Computed values

We ran rev-vdW-DF2 on the reaction Ir(acac)3* → Ir(acac)2* + acac* on Ir(111) predosed with 3.1 C2H5 per nm² (1.61 nm² cell, acac: acetylacetonate) (remark: this method missed its lab check on clean surfaces' barriers; the clean surface was searched harder than the layer; DFT didn't follow the whole path; the clean surface's value is doubtful) and found that its ΔE_TS relative to the clean surface (gas-phase reference for both) is 1.03 eV. We ran r²SCAN+rVV10//rev-vdW-DF2 on the reaction Ru(C2H5)Cp(CO)2* → Ru(C2H5)(CO)2* + (Cp)* on Ru(0001) precovered with 3.8 NH per nm² (surface cell area 1.59 nm²) (remark: the same calculation in rev-vdW-DF2 missed its lab check on clean surfaces' barriers; DFT didn't follow the whole path; the clean surface's value is doubtful; it binds differently on the clean surface) and found that its ΔE_TS relative to the clean surface (gas-phase reference for both) is 0.56 eV. When the reaction SiH3N(CH3)2* → N(CH3)2* + SiH3* on Si-terminated tetragonal MoSi2(112) precovered with 3.6 (Cp) per nm² (surface cell area 1.65 nm²) is calculated with optB88-vdW//rev-vdW-DF2 (remark: the same calculation in rev-vdW-DF2 missed its lab check on clean surfaces' barriers; the layer rearranges into a higher form than its reference, and a lower one may exist; the search may have missed a lower arrangement of the layer; it binds differently on the clean surface; the clean surface's cell may differ in width), the ΔE_TS relative to the clean surface (gas-phase reference for both) is 1.83 eV. When the reaction Mo(CH2CHCH2)3(CH2CHCH)* → Mo(CH2CHCH2)3* + CH2CHCH* on Mo(110) precovered with 9.1 O per nm² (1.75 nm² cell) is calculated with RPBE//rev-vdW-DF2 (remark: the clean surface was searched harder than the layer; the clean surface's cell may differ in width; the clean surface's value is doubtful), the ΔE_TS relative to the clean surface (gas-phase reference for both) is 2.94 eV.